{"compound": "cleavage of the Si–O bond by aqueous H2PO4⁻ in the Si(OSiH3)(OH)2-OH cluster model of SiO2", "system": "3 further explicit waters, etchant at 1 mol/L, associative path", "method": "r²SCAN-D4/SMD//B3LYP-D4", "remark": "this method missed its lab check", "Gibbs energy barrier at 25 °C (largest rise from the reactants or any minimum reached first) [kJ/mol]": 45.4, "log10 of the Eyring rate per bond in s⁻¹ (25 °C, 1 mol/L of etchant)": 4.8}
{"compound": "cubic ordered ZnSe0.25S0.75", "space_group": "P-43m", "system": "substitutional C on the S site (C_S), an ordered alloy, with the pure elements as reservoirs", "method": "r²SCAN with HSE06 band edges", "remark": "not checked against measurements", "formation energy with Fermi level in mid gap [eV]": 5.65, "most stable charge with Fermi level in mid gap [e]": -1}
{"compound": "amorphous In-Ga-O with In:Ga = 3:1", "system": "O atom (neighbours Ga at 1.86 Å (which has 5 O), In at 2.15 Å (6 O), In at 2.15 Å (6 O), In at 2.27 Å (6 O)), defect-free, quenched sample 6", "method": "r²SCAN ΔSCF", "remark": "not checked against measurements; a learned potential made the glass", "core-level O 1s binding-energy shift (relative to its element's mean in the defect-free film) [eV]": 0.18}
{"compound": "H interstitial near the HfO2–Ge(001) interface", "system": "0.5 Å into the Ge from interface 2, the lower (001) face of Ge against HfO2, bonded to 1 O at charge +1, bonded to 1 O at charge -1", "method": "hybrid DFT (HSE06)", "remark": "one site in one model; one charge is only metastable; the H stays a proton, with its electrons on the stack's own atoms; its depth differs with its charge; this method missed its lab check", "transition level above valence band of Ge (+1/-1) [eV]": 0.81, "transition level below conduction band of Ge (+1/-1) [eV]": -0.15, "transition level above valence band of amorphous HfO2 (+1/-1) [eV]": 2.61, "transition level below conduction band of amorphous HfO2 (+1/-1) [eV]": 2.95, "transition level above valence band of Ge (0/-1) [eV]": -1.61, "transition level below conduction band of Ge (0/-1) [eV]": 2.27}